DFT results

At the r2SCAN meta-GGA level, SrNi$_2$Ir (space group R$\bar{3}$m) shows an imaginary dielectric function ε$_2$ (interband only) at 0.5 eV of 30, an imaginary dielectric function ε$_2$ (interband only) at 0.75 eV of 24, an imaginary dielectric function ε$_2$ (interband only) at 1 eV of 23, an imaginary dielectric function ε$_2$ (interband only) at 1.25 eV of 31, an imaginary dielectric function ε$_2$ (interband only) at 1.5 eV of 33 and an imaginary dielectric function ε$_2$ (interband only) at 2 eV of 19.
At the r2SCAN+rVV10 level, tetragonal CsPb$_2$Cl$_5$ (space group I4/mcm) shows a main component V$_{zz}$ of the EFG tensor at Cs of 0.147 ×10²¹ V/m², an EFG asymmetry (Cs) of 0.00, an abs(C$_Q$) for Cs of 0.012 MHz, a position of the highest-frequency peak in the cesium NQR spectrum of 0.003 MHz, a main component V$_{zz}$ of the EFG tensor at Pb of 14.6 ×10²¹ V/m² and an EFG asymmetry (Pb) of 0.90.
At the HSE06 hybrid DFT level, Na$_2$AgPaTe$_4$ (space group P2/m) shows a calculated minimum direct energy gap of 1.00 eV, a calculated band gap including spin-orbit coupling of 0.79 eV and a calculated lowest direct energy gap with spin–orbit effects of 0.82 eV.
At the r2SCAN meta-GGA level, Sr$_2$Pd$_3$AlSn$_4$ (space group P$\bar{4}$m2) shows a CIELAB lightness L* of 74, a CIELAB a* of 7, a b* value of 3 and a CIELAB chroma of 8.
At the HSE06 hybrid DFT level, BaBiO$_3$ (space group R3) shows a calculated bandgap energy of 2.76 eV.
According to r2SCAN+rVV10, BaAu$_2$SnSeS$_3$ (space group P1) has an elastic tensor component C$_{24}$ of 8.0 GPa, an elastic tensor component C$_{25}$ of 0.4 GPa, an elastic tensor component C$_{26}$ of -4.1 GPa, an elastic tensor component C$_{34}$ of 4.6 GPa, an elastic tensor component C$_{35}$ of -5.4 GPa and an elastic tensor component C$_{36}$ of 2.1 GPa.
At the HSE06 hybrid DFT level, Ge$_4$SiS$_6$ (space group Cc) shows a calculated minimum direct energy gap of 2.32 eV and a calculated band gap including spin-orbit coupling of 2.16 eV.
According to r2SCAN meta-GGA, NaCu$_3$Te$_2$ (space group R$\bar{3}$m) has an effective mass of electrons in the (001) plane of 0.13 mₑ and a c-axis electron effective mass of 0.12 mₑ.
According to r2SCAN+rVV10, KOH·4H2O (space group P21/c) has a hole DOS effective mass of 21 mₑ, an effective density of states in the valence band at 300 K of 2.5e+21 cm⁻³ and an energy separation between the two highest valence bands of 0.00 eV.
According to r2SCAN meta-GGA, NiRhAl$_2$ (space group P4/mmm) has a C$_{abs}$/V of a small sphere in water (400–700 nm) of 24 μm²/μm³ and a C$_{abs}$/V of a small sphere in water (700–1350 nm) of 7.2 μm²/μm³.
According to r2SCAN meta-GGA, In3O4F (space group Cc) has a hole effective mass at 4° from the c axis of 2.9 mₑ, a hole effective mass along [010] of 6.2 mₑ and an effective mass of holes at 4° to the bc-plane normal of 15 mₑ.
According to r2SCAN meta-GGA, CaSc$_2$MgZn$_4$ (space group R$\bar{3}$m) has a plasma energy ħω_p of 4.57 eV, an rms electron group velocity at E$_F$ of 5.41 ×10⁵ m/s, a resistivity–mean free path product (ρλ) of 13.5 ×10⁻¹⁶ Ω m², a lowest free-carrier plasma energy of 4.46 eV, a max. plasma freq. of 4.78 eV and a product of resistivity and electron mean free path along the most favourable axis of 12.4 ×10⁻¹⁶ Ω m².
At the r2SCAN+U level, FeRh$_2$IrO$_8$ (space group Cmmm) shows an occupation n_3d per Fe atom of 5.6, an E$_F$-referenced center of mass of the occupied Fe 3d partial DOS of -6.30 eV, an occupation n_4d per Rh atom of 7.0, an E$_F$-referenced center of mass of the occupied Rh 4d partial DOS of -3.47 eV, an occupation n_5d per Ir atom of 6.4 and an E$_F$-referenced center of mass of the occupied Ir 5d partial DOS of -4.28 eV.
According to r2SCAN+rVV10, Ba$_2$Pd$_2$Bi$_3$ (space group Cmcm) has a reflection dip wavelength λ$_{dip}$ of 440 nm and a reflectivity at the bottom of the spectral dip of 40 %.
According to r2SCAN+rVV10, C$_6$H$_9$BrN$_4$O (space group P$\bar{1}$) has an electron effective mass of 2.90 mₑ.
At the r2SCAN meta-GGA level, LiBa5GaN3F5 (space group Pnma) shows an occupation n_2p per N atom of 4.5, an occupied N 2p band center relative to the valence band maximum of -1.11 eV, an occupation n_2p per F atom of 5.7 and an occupied F 2p band center relative to the valence band maximum of -5.54 eV.
According to r2SCAN+U, Fr$_2$PuO$_4$ (space group I4/mmm) has a main component V$_{zz}$ of the EFG tensor at Fr of 4.75 ×10²¹ V/m² and an EFG asymmetry (Fr) of 0.01.
At the r2SCAN+rVV10 level, CaBi$_2$O$_4$ (space group C2/m) shows an occupation n_6s per Bi atom of 1.7, an occupied Bi 6s band center relative to the valence band maximum of -8.27 eV, an occupation n_6p per Bi atom of 1.5, an occupied Bi 6p band center relative to the valence band maximum of -3.23 eV, an occupation n_2p per O atom of 5.1 and an occupied O 2p band center relative to the valence band maximum of -2.09 eV.
At the r2SCAN meta-GGA level, Zr$_2$Rh$_2$In (space group P4/mbm) shows a CIELAB lightness L* of 78, a CIELAB a* of 0.00, a b* value of 3 and a CIELAB chroma of 3.
At the r2SCAN meta-GGA level, MoSb$_2$O$_6$ (space group P$\bar{1}$) shows an energy separation between the two highest valence bands of 0.05 eV.
According to r2SCAN meta-GGA, ScMg$_2$Pd$_2$Zn (space group Pmc2$_1$) has a D(E$_F$) of 0.51 per eV per atom.
At the r2SCAN meta-GGA level, ScHfCuGa (space group F$\bar{4}$3m) shows a site-resolved magnetic moment (Sc) of 0.26 μ_B, a site-resolved magnetic moment (Hf) of 0.25 μ_B, a site-resolved magnetic moment (Cu) of 0.05 μ_B and a site-resolved magnetic moment (Ga) of -0.03 μ_B.
At the r2SCAN meta-GGA level, Zr$_6$FeGa$_2$ (space group P$\bar{6}$2m) shows an elastic tensor component C$_{11}$ of 177 GPa, an elastic tensor component C$_{12}$ of 73.6 GPa, an elastic tensor component C$_{13}$ of 72.1 GPa, an elastic tensor component C$_{33}$ of 154 GPa and an elastic tensor component C$_{44}$ of 52.3 GPa.
According to r2SCAN meta-GGA, Hf3Mn8Al (space group P3m1) has a magnetic moment per atom of 0.00 μB/atom.